Simulation summary

compound	symmetry	case	functional	remark	result	experiment
Co4Ge3As	R3	-	DFT (r2SCAN)	-	volume per atom 12.3 Å^3/atom	-
CsInB2N2	P-6m2	no spin	r2SCAN+rVV10	-	calculated electronic band gap 0.00 eV	-
Sr2PtO3	Imm2	-	r2SCAN+rVV10	-	modulus of rigidity 62 GPa; elastic modulus (E) 157 GPa	-
MgZnBeTe₃	#9	(221̄)-oriented surface	r2SCAN+rVV10	-	surface formation energy 0.58 J/m2	-
BiGaSe₃	#40	-	an optimally tuned hybrid (PBE-based)	-	tuned fraction of short-range exact exchange 24.6 %; Wannier spread Ω of the orbital used for tuning 3.67 Å²	-
B₅C₂N₅	#9	-	r2SCAN+rVV10	-	net magnetization 0.00 Bohr magnetons per atom	-
NaHg2GaTe4	I-42m	face: (0 0 1)	r2SCAN+rVV10	with most of the surface rearranged	A({001})/A_total from the Wulff construction 30 %	-
Cd₃SiO₄F₂	#36	-	hybrid DFT (HSE06)	-	net magnetization 0.00 Bohr magnetons per atom	-
LiVO₃	#15	neutral O vacancy, under oxygen-rich conditions	r2SCAN+U	-	defect formation energy 3.81 eV	-
ordered Ni₂Ge₀.₅Si₀.₅	#31	-	revTPSS	-	calculated electronic band gap 0.00 eV	-
LiGaTe₂	#115	(112)-oriented surface	band alignment (HSE06, as a correction to r2SCAN+rVV10)	about 1.6 eV less on a face of like energy	VBM offset below the O₂/H₂O redox level at pH 7 (HSE06) 0.52 eV	-
Sm₂Mg₂NiCuBi₄	#156	-	HSE06+D3	-	volume per atom 27.1 Å^3/atom	-
SrIr₂As₂	#139	(103)-oriented surface	r2SCAN+rVV10	-	surface formation energy 0.85 J/m2	-
Mn₃Nb₈O₁₆	#8	-	DFT (r2SCAN)	-	maximum atomic magnetic moment μ_max 4.19 μB; magnetisation μ_0M 0.00 T; spin polarization ratio at the Fermi energy (absolute value) 0.00 %; energetic preference for ferromagnetism over the lowest-lying alternative ordering -12 meV per magnetic atom	-
Mg₈PtCd₇Sn₁₆P₃₂	#81	(121)-oriented surface	DFT (r2SCAN)	-	surface formation energy 0.79 J/m2	-
BeZn₂Si₃As₆	#43	-	DFT (r2SCAN)	-	ε_elec from r2SCAN 10.54	-
ilmenite-type MgSnO₃	-	-	DFT (r2SCAN)	-	volume per atom 11.3 Å^3/atom	-
CoOs₄Ir₄Au	#164	-	DFT (r2SCAN)	-	average surface energy γ_avg of the Wulff particle 1.39 J/m2; largest {hkl} Wulff area fraction 65 %; equilibrium crystal shape (ECS) flatness 3.5; crystal elongation from the Wulff construction 1; equilibrium crystal shape (ECS) sphericity Ψ 0.68; formation energy of a 5 nm nanoparticle 0.264 eV/atom	-
MgGa2Te2Se2	C2	-	r2SCAN+rVV10	-	calculated electronic band gap 2.01 eV	-
TiGeSi	Cmcm	(010) surface	DFT (r2SCAN)	-	E_vac − E_F 4.16 eV	-
Fe₂Pd	#227	-	DFT (r2SCAN)	-	mass density 9.25 g cm⁻³; E_hull (compound itself excluded from the hull) 73 meV/atom; cohesive energy 4.49 eV/atom; electronic density of states at the Fermi level N(E_F) 0.48 per eV per atom	-
InTi2N2	P4/nmm	-	DFT (r2SCAN)	-	volume per atom 13.1 Å^3/atom	-
Nb₂O₅	#84	-	DFT (r2SCAN)	-	average surface energy γ_avg of the Wulff particle 0.60 J/m2; largest {hkl} Wulff area fraction 74 %; equilibrium crystal shape (ECS) flatness 1; crystal elongation from the Wulff construction 2.04; formation energy of a 5 nm nanoparticle -2.742 eV/atom	-
WO₃	#185	-	r2SCAN+U	-	mass density 6.37 g cm⁻³; E_hull (compound itself excluded from the hull) 11 meV/atom	WO3 (monoclinic, P21/c): density 7.2 g/cm³